DFT results

| Compound | System | Functional | Remark | Result |
|---|---|---|---|---|
| nitrogen ingress at the (101̄0) face of ruthenium | 1.4 N atoms/nm², from its most stable site on the surface to that up to 2.15 Å deep | RPBE on rescaled rev-vdW-DF2 geometries | - | overall barrier (without zero-point energy) 1.69 eV |
| third intermediate in the aqueous cleavage of the Si-N bond of Si(OSiH3)(NH2)2-NHSiH3 (a cluster model of silicon oxynitride) by HF with H3O⁺ | 3 further explicit waters, etchant at 1 mol/L, its parts already together, associative path; at this point: adduct | ωB97M-V/SMD//B3LYP-D4 | - | Si-N Wiberg bond order (bond to the leaving group) 0.65; intrinsic atomic orbital charge on the central Si 1.80 e; intrinsic atomic orbital charge on the leaving N -1.17 e; Si-F Wiberg bond order (new bond) 0.50 |
| gas-phase dissociation SnMe3(NMe2) → SnMe3 + NMe2 | - | ωB97M-V//ωB97X-D3(BJ) | not checked against measurements | bond dissociation energy at 0 K 2.71 eV |
| gas-phase dissociative ionization e⁻ + EtCHO → CH2CH2CHO + H⁺ + 2 e⁻ | parent molecule: propanal | ωB97M-V//ωB97X-D3(BJ) | - | thermochemical threshold energy at 0 K 17.76 eV |